r2SCAN+rVV10 run on BaNa2Rb2P2 (space group R-3m) finished: net magnetization = 0.00 μB per atom
r2SCAN+rVV10 run on PdBaGe (space group P213) finished: net magnetization = 0.00 μB per atom
DFT (r2SCAN) run on Hg2CaF4 (space group I4/mmm) finished: net magnetization = 0.00 μB per atom
HSE06+D3 run on Li3N2H4Br (space group Immm) finished: net magnetization = 0.00 μB per atom
r2SCAN+rVV10 run on HfGeTe4 (space group Pmn21) finished: net magnetization = 0.00 μB per atom
hybrid DFT (HSE06) run on CuTaBa3As4 (space group Pmc21) finished: net magnetization = 0.00 μB per atom
DFT (r2SCAN) run on CoThH5 (space group R32) finished: net magnetization = 0.00 μB per atom
DFT (r2SCAN) run on InLa2Ge2 (space group P4/mbm) finished: net magnetization = 0.00 μB per atom
r2SCAN+D4 run on RhLi3 (space group P-3m1) finished: net magnetization = 0.14 μB per atom
DFT (r2SCAN) run on yttrium fluorosulfide (YSF) (space group Pnma) finished: net magnetization = 0.00 μB per atom
DFT (r2SCAN) run on ZnRh2Co (space group Fm-3m) finished: net magnetization = 0.96 μB per atom
r2SCAN+rVV10 run on Bi2PoSe2 (space group R-3m) finished: net magnetization = 0.00 μB per atom
r2SCAN+rVV10 run on Zr6P2O (space group C2/m) finished: net magnetization = 0.00 μB per atom
DFT (PBE) run on KPt2Ge2 (space group I4/mmm) finished: net magnetization = 0.00 μB per atom
r2SCAN+rVV10 run on ZrGeTe4 (space group Cmc21) finished: net magnetization = 0.00 μB per atom
DFT (r2SCAN) run on BeGeN2 (space group Pmc21) finished: net magnetization = 0.00 μB per atom
rev-vdW-DF2 run on Hf3TcCl2 (space group P4mm) finished: net magnetization = 0.00 μB per atom
DFT (r2SCAN) run on SrNaBN2 (space group Aem2) finished: net magnetization = 0.00 μB per atom
DFT (r2SCAN) run on chromium arsenate (CrAsO4) (space group Cmmm) finished: net magnetization = 0.00 μB per atom
PBE0 run on PbAg4SI4 (space group P3m1) finished: net magnetization = 0.00 μB per atom
r2SCAN+rVV10 run on Al2Ru2CaB (space group P4/mmm) finished: net magnetization = 0.00 μB per atom
DFT (r2SCAN) run on NbLiK2O4 (space group Amm2) finished: net magnetization = 0.00 μB per atom
DFT (r2SCAN) run on Pt2AcRa (space group I41/amd) finished: net magnetization = 0.00 μB per atom
r2SCAN+rVV10 run on GaIn2FeSe4 (space group P1) finished: net magnetization = 0.00 μB per atom
r2SCAN+rVV10 run on KAgMgTe2 (space group P2/m) finished: net magnetization = 0.00 μB per atom
hybrid DFT (HSE06) run on NaInSi2O6 (space group C2/c) finished: net magnetization = 0.00 μB per atom
DFT (r2SCAN) run on Pd2La2Ca3 (space group C2/c) finished: net magnetization = 0.00 μB per atom
DFT (r2SCAN) run on lithium metaborate (LiBO2) (space group Cmc21) finished: net magnetization = 0.00 μB per atom
DFT (r2SCAN) run on delafossite NbCuN2 finished: net magnetization = 0.00 μB per atom
DFT (r2SCAN) run on stishovite (silica) (space group P42/mnm) finished: net magnetization = 0.00 μB per atom
DFT (r2SCAN) run on Ga3V2Nb3H (space group P63/mcm) finished: net magnetization = 0.00 μB per atom
DFT (PBEsol) run on Cd2CsAs2 (space group I4/mmm) finished: net magnetization = 0.00 μB per atom